Simulation summary

ThRuSi3 (I4mm) by phonons alone in r2SCAN, at 300 K → electronic mean free path ℓ at T = 300 K calculated with r²SCAN 7.7 nm
LiCuP (#129) by phonons alone in r2SCAN, at 300 K → electronic mean free path ℓ at T = 300 K calculated with r²SCAN 10.5 nm
Li2NiGa (#216) by phonons alone in r2SCAN, at 300 K → electronic mean free path ℓ at T = 300 K calculated with r²SCAN 9.9 nm
Ti2TcRu (P4/mmm) by phonons alone in r2SCAN, at 300 K → electronic mean free path ℓ at T = 300 K calculated with r²SCAN 11.9 nm
TiCu2P2 (#164) by phonons alone in r2SCAN, at 300 K → electronic mean free path ℓ at T = 300 K calculated with r²SCAN 13.1 nm